DFT results

| Compound | Symmetry | Case | Theory | Remark | Result |
|---|---|---|---|---|---|
| TiN(100) with one N at 2.1 Å depth replaced by Pd | - | - | RPBE on rescaled rev-vdW-DF2 geometries | the same calculation in rev-vdW-DF2 missed its lab check on pure metals | ΔE_sub for Pd replacing N, bulk Pd and gas-phase NH₃ − 3/2 H₂ references 5.43 eV; energy change on moving the impurity to this site from an equivalent site 4.3 Å below the surface -0.03 eV |
| aqueous cleavage of the Ge-O bond in Ge(GeH₃)₂(OH)-OGeH₃ (cluster model of germanium's native oxide) by HF | - | explicit solvation by 3 further H2O, 1 mol dm⁻³ etchant, by an associative mechanism | ωB97M-V/C-PCM//B3LYP-D4 | this method missed its lab check | ΔG_RC relative to isolated reactants (T = 25 °C) 17.3 kJ/mol; Gibbs free energy of the first transition state (Ge-F bond formation and H transfer) relative to the separated reactants at 25 °C 53.4 kJ/mol; G_rel of the intermediate (adduct, 25 °C, separated reactants as reference) 19.0 kJ/mol; ΔG‡(TS2) with respect to the separated reactants for Ge–O bond scission at 25 °C 19.7 kJ/mol; relative free energy of the product complex (PC) at 25 °C, with the sum of the isolated reactants set to zero 14.6 kJ/mol |
| α-cristobalite SiO₂(101) with 4.9 Si-H groups per nm² | - | C atom (in C5H9O2; bonded to H and 2 C) of reacted acetylacetone (enol) (turned into C5H9O2 (with H from the slab, on Si)), adsorbed at a surface density of 0.61 × 10¹⁴ per cm² | r²SCAN+rVV10 | other products may be lower | C–H bond length 1.08 Å; d_min(C–C) 1.34 Å; C-C bond length (max) 1.50 Å; vertical distance above the highest heavy atom of the adsorbate-free surface 3.1 Å |
| the aqueous cleavage of the Ge-Si bond of GeH2(SiH3)-SiH3 (a cluster model of SiGe) by OH⁻ | - | no further explicit waters, etchant at 1 mol/L, direct path with no adduct | B3LYP-D4/C-PCM | this method missed its lab check; with so few waters the barrier may be far off; ωB97M-V's barriers for Ge and SiGe are far above those from measured etch rates | Gibbs free energy rise ΔG (25 °C, between the two barrier-defining points of ωB97M-V) 77.5 kJ/mol |
| rutile TiO2 | P42/mnm | Mn on Ti's site, net spin 3 μB at charge 0 and 4 μB at charge -1 | HISS | depends on the cell's size; such values missed their lab check | luminescence band width at 0 K for capture of an electron by the defect with charge 0 0.67 eV |
| HfO₂ (amorphous, 6.7 surface F per nm²) | - | surface Hf atom (bonded to 3 O and 3 F, and to O of the adsorbate; 2.7 Å below the adsorbate-free surface's top heavy atom) beside intact adsorbed EtOH, adsorbed at a surface density of 0.84 × 10¹⁴ per cm² | PBEsol ΔSCF on r²SCAN+rVV10 geometries | its lab check passed, but had no case like this; one small patch, and a learned potential made the glass; the surface is metastable, as it has a lower form; its calibration, in a metal, may not carry over; a bond of the surface opens; less sure for a transition metal in a compound | E_B(Hf 4f7/2) (adsorbate-free surface E_vac = 0, calibrated to one experimental line) 22.18 eV |
| one P atom on free-standing monolayer h-BN with a four-vacancy pore of one removed N and its three neighbours, its 6 rim atoms exchanged for O | - | - | RPBE-D3(0) on r²SCAN+rVV10 geometries | barely checked against measurements | energy released on binding the free atom at its most stable site 0.14 eV; deepest-site energy with respect to the adsorbed atom on the undefected layer -0.01 eV |
| a-Ga-Zn-O (cation ratio Ga:Zn = 1:2) | - | Zn atom (with a share of the trapped electrons; neighbours O at 2.02, 2.12 and 2.18 Å; nearest metal Ga at 2.40 Å; 1.76 Å from the defect) at an O vacancy holding one H (charge -1; as H on metal; the missing O was bonded to 2 Ga and 1 Zn; nearest metals Zn at 1.8 Å, Ga at 1.9 Å, Ga at 2.1 Å, Zn at 2.7 Å and Ga at 3.4 Å) | HSE06 ΔSCF on r²SCAN geometries | not checked against measurements; a learned potential made the glass; metals trap two of the electrons, and in HSE06 such forms are almost never as stable as charge +1; without the cell's charged background, about 0.2 eV higher per unit of positive charge | Zn 2p XPS binding energy shift vs. the mean over Zn atoms in the defect-free film 0.20 eV |
| the reaction CH2NH2* → CHNH2* + H* on Al-terminated NiAl(100) | - | - | optB88-vdW//rev-vdW-DF2 | not checked against measurements | ΔE_rxn (species adsorbed separately) 0.16 eV |
| Sn–O bond cleavage in Sn(OH)F₂-OSn(OH)₃ (a cluster model of SnO₂) by HF together with H₃O⁺ in aqueous solution | - | explicit solvation by 3 extra waters, 1 molar etchant in preassociated form, bond from metal to entering group formed first | LC-ωPBE-D3(BJ)/SMD//B3LYP-D4 | this method missed its lab check; includes the metal's uptake of water; the metal may hold too few waters; forms with a further bridge, which can be much lower, were left out | ΔG_RC relative to isolated reactants (T = 25 °C) -154.8 kJ/mol; ΔG(INT) relative to isolated reactants (bond unbroken, new metal-bound group other than H₂O, T = 25 °C) -181.8 kJ/mol; ΔG‡(TS2) with respect to the separated reactants for Sn–O bond scission at 25 °C -105.8 kJ/mol; relative free energy of the product complex (PC) at 25 °C, with the sum of the isolated reactants set to zero -172.8 kJ/mol |
| bilayer α-In₂Se₃-type In₂S₃ with both fourfold sides at the interface, sliding from AcBbA BcCaB to AcBbA CaAbC stacking | - | biaxial strain ε = -2%, site order: bottom to top, uppercase = anion | HSE06-D3(BJ) on r²SCAN+rVV10 geometries | not checked against measurements; a layer's own planes slip at some shifts, so it may keep its form only by symmetry | change in the electrostatic potential jump, upper minus lower vacuum -20.5 mV; switchable 2D polarisation (half the magnitude of the change in vertical dipole per unit area) 0.091 pC/m |
| a-InGaZnO (In:Ga:Zn = 3:1:1) | - | O atom (bonded to 3 In and 1 Ga at 1.93 to 2.30 Å), quenched structure 5, no defects | r2SCAN | such values missed their lab check; a learned potential made the glass | oxygen-17 quadrupolar coupling C_Q 1.74 MHz; η (EFG) 0.78 |